Simulation summary

## trigonal TaNbWC3 (P3m1), -2.25% uniaxial strain along [0001]
LDA results
density of states within about 0.2 eV of the Fermi level: 0.365 states/eV per atom

## CuCoNi2 (F-43m)
AM05 results
density of states within about 0.2 eV of the Fermi level: 1.121 states/eV per atom
mean Fermi velocity: 1.803 10⁵ m/s
spin polarisation near the Fermi level: -68.81 %
largest spin moment on one atom: 1.636 μB